| Compound | Symmetry | Case | Functional | Result |
|---|---|---|---|---|
| Cr3NiS6 | R-3, No. 148 | temperature: 600 K | r2SCAN | median speed (heat carriers along the worst direction) 2.0 km/s; median lifetime (heat carriers along the worst direction) 5.4 ps |
| Pr4O4Se3 | Amm2 | at 600 K | r2SCAN | median speed (heat carriers along the worst direction) 1.8 km/s; median lifetime (heat carriers along the worst direction) 12 ps |
| BiClO2Sr | Cmcm, No. 63 | temperature: 300 K | r2SCAN | median speed (heat carriers along the best direction) 2.0 km/s; median lifetime (heat carriers along the best direction) 6.4 ps |
| Te5Zr | Cmcm, No. 63 | temperature: 600 K | r²SCAN+rVV10 | median speed (heat carriers along the worst direction) 1.4 km/s; median lifetime (heat carriers along the worst direction) 29 ps |